{"compound": "BiP5", "space_group": "P2_1/m", "method": "DFT (r2SCAN)", "remark": "has imaginary modes; without LO-TO splitting", "highest phonon wavenumber at q = 0 (without LO–TO splitting) [1/cm]": 471}